Calculations on the initial uptake of MoF6 with no inhibitor on Ta(110) (bare) against a-Si₃N₄ terminated by NH₂ at 4.3 per nm² and NH at 4.3 per nm² (partial pressure of the precursor: 10 Pa) with transition-state theory on r2SCAN+rVV10 (no better than guessing on published processes) (remark: this method missed its lab check on sticking probabilities; first steps on ideal surfaces, not a film's selectivity; one patch of a glass that a learned potential made; the slab has a lower form; this approach missed its lab check on selectivity; uptake on Ta(110) may be too high) yield a log10 of the uptake rate on Ta(110) over that on Si3N4 (250 °C) of 0.2, a log10 of the uptake rate on Ta(110) over that on Si3N4 (400 °C) of 1.0 and a log10 of the uptake rate on Ta(110) over that on Si3N4 (550 °C) of 1.7.